We ran LAK ΔSCF on r2SCAN geometries on an O atom (neighbours Ga at 1.84 Å (which has 4 O), Zn at 1.89 Å (2 O), Zn at 1.98 Å (4 O); 3.25 Å from the defect) at an O vacancy holding one H (charge +1; as H on metal; the missing O was bonded to 1 Ga and 2 Zn; nearest metals Zn at 1.8 Å, Zn at 2.6 Å, Ga at 3.5 Å, Zn at 3.6 Å and Zn at 3.6 Å) in amorphous InGaZnO4 (remark: not checked against measurements; a learned potential made the glass; includes a lasting rearrangement of the glass; without the cell's charged background, about 0.2 eV higher per unit of positive charge) and found that its O 1s BE shift vs. mean O BE of the defect-free film is 0.76 eV.
We ran PBEsol ΔSCF on HSE06 geometries on an O atom (bonded to 1 Si at 1.65 Å and 2 Al at 1.84 to 1.94 Å; 0.7 Å into the amorphous SiO2 from the SiO2/Al2O3 interface nearest the channel's upper face) in a stack of Al2O3/SiO2 (IL)/Si(001) (remark: atoms' shifts narrowly missed their lab check; one small model of the interface) and found that its O 1s BE shift (vs. mean line inside the a-SiO2 on top of the channel) is 0.80 eV, its initial-state part of ΔE_B(O 1s) w.r.t. the mean E_B of interior sites in the amorphous SiO2 atop the channel is 0.99 eV and its final-state shift ΔE_final(O 1s) from the mean line inside the a-SiO2 on the upper channel surface is -0.19 eV.
We ran LAK ΔSCF on r2SCAN geometries on an O atom (neighbours Zn at 2.04 Å (which has 4 O), In at 2.16 Å (5 O), In at 2.25 Å (5 O), In at 2.27 Å (6 O); 2.88 Å from the defect) at an O vacancy (charge 0; the missing O was bonded to 2 In and 2 Ga; nearest metals Ga at 1.5 Å, Ga at 1.9 Å, In at 2.4 Å, In at 2.5 Å and Zn at 3.5 Å) in amorphous oxide with a metal composition of In:Ga:Zn = 4:2:3 (remark: not checked against measurements; a learned potential made the glass; it may ionize in a larger cell) and found that its O 1s BE shift vs. mean O BE of the defect-free film is -0.13 eV.
When an O atom (bonded to 1 Si at 1.61 Å and 1 Al at 1.74 Å with an angle of 168°; 3.3 Å from the defect's centre; 1.2 Å into the amorphous Al2O3 from the interface) at a Si dangling bond (backed by three Si) (charge 0; spin moment 1 μB; 0.6 Å into the Si from the interface) in a stack of Al2O3 on Si(001) is calculated with r2SCAN ΔSCF on HSE06 geometries (remark: atoms' shifts narrowly missed their lab check; one small model of the interface; the mean of any spin-split line), the O 1s binding energy shift with respect to the same atom without the defect is -0.03 eV.